DFT results

Calculations on SiSeBr (P2/m) with r2SCAN with spin–orbit coupling yield a valence spin splitting of 0.00 meV, a valence spin splitting coefficient α of 0.00 eV Å, a conduction spin splitting of 0.00 meV and a conduction spin splitting coefficient α of 0.00 eV Å.